DFT results

[DFT (r2SCAN)] Sc2Zr2Ir3 (R-3m): mean Bader basin volume V_Bader of Sc = 11.7 Å^3, mean Bader basin volume V_Bader of Zr = 13.3 Å^3, mean Bader basin volume V_Bader of Ir = 28.3 Å^3
[DFT (r2SCAN)] Mg₉In₂Sn (P4/mmm, tetragonal): mean Bader basin volume V_Bader of Mg = 10.7 Å^3, mean Bader basin volume V_Bader of In = 56.6 Å^3, mean Bader basin volume V_Bader of Sn = 56.9 Å^3
[r²SCAN+rVV10] Ca4SnBiH (Cmcm): mean Bader basin volume V_Bader of Ca = 15.9 Å^3, mean Bader basin volume V_Bader of Sn = 57.8 Å^3, mean Bader basin volume V_Bader of Bi = 56.3 Å^3, mean Bader basin volume V_Bader of H = 12.9 Å^3
[r²SCAN+U] Na5Cr3F14 (P21/c): mean Bader basin volume V_Bader of Na = 8.6 Å^3, mean Bader basin volume V_Bader of Cr = 7.4 Å^3, mean Bader basin volume V_Bader of F = 14.7 Å^3